Computed values

perovskite NdGaO3, (121) surface plane, against: InP by band alignment (HSE06, as a correction to r²SCAN) (remark: about 0.4 eV less on a face of like energy) => limiting barrier from InP by HSE06 at the most stable face 1.95 eV